Simulation summary

crystal  symmetry  theory  mass that the first step gives off as Cl2 [%]
KNaPbCl6  No. 4  r²SCAN+rVV10  7.4